DFT results

Crystal, Symmetry, Method, Remark, Highest optical phonon frequency at Γ [cm⁻¹]
CsScO2, "P63/mmc, no. 194", DFT (PBEsol), without LO-TO splitting, 557
In4NSb3, "R3m, no. 160", DFT (r2SCAN), without LO-TO splitting, 503
AlCoIrNi, "Pmmm, no. 47", DFT (PBEsol), without LO-TO splitting, 341
Cd2GeSiN4, "I-4, no. 82", r2SCAN+D3(BJ), without LO-TO splitting, 868
MoCr7, I4/mmm, DFT (PBEsol), without LO-TO splitting, 325
MgZn3Se2Te2, P3m1, DFT (PBEsol), without LO-TO splitting, 303
CuCdGaS3, "Cm, no. 8", SevenNet-l3i5 (machine-learned potential), without LO-TO splitting, 340
La2Ge2Se, R-3m, PET-OMAD-S (machine-learned potential), without LO-TO splitting, 201